{"compound": "Ti2ZrSrO7", "space_group": "#5", "method": "HSE06", "mean distance from the Sr site to its 6 nearest neighbours [Å]": 2.560}